formula	space group	case	theory	net spin moment of the cell [μB]	largest spin moment on one atom [μB]
cubic MnZrF6	Fm-3m	In substituting for Zr, 1 in 4	PBEsol	19	4.520